DFT results

| compound | space group | system | functional | formation energy [eV] |
|---|---|---|---|---|
| 6H-ZnS | P63mc | neutral S vacancy (site 1 of 3), 36-atom cell, S-rich | PET-OMat-S (machine-learned potential) | 3.6 |